DFT results

## ZrP₂S₆ [P4₂/m], C substitutional on P, 1 in every 8 substituted
r²SCAN results
lattice parameter a: 6.720 Å
cell parameter along the c axis: 9.478 Å
average distance from the impurity site to the 4 nearest atoms: 1.829 Å
ΔV_atom/V_atom: -3.173 %

## InClBr2 [C2], neutral Cl-on-Br antisite (site 1 of 2), 32-atom cell
r2SCAN+D3(BJ) results
average nearest-neighbor outward relaxation at the defect site: -0.011 Å
maximum host-atom displacement: 0.077 Å